Calculated properties

Q: What does RPBE give for interstitial O at the asymmetric 22° grain boundary (10 -9 -1 7)/(5 -11 6 7) in hcp Ru (site ranked 2 of 136 from the most stable by a learned potential, 0.84 solute atoms per nm²) (remark: not checked against measurements)?
A: The E_seg relative to the most stable site in bulk Ru (negative if bound) is -2.31 eV.